{"compound": "rhombohedral CsP2", "space_group": "No. 166", "method": "r2SCAN", "magnetic moment per atom [Bohr magnetons per atom]": 0.11}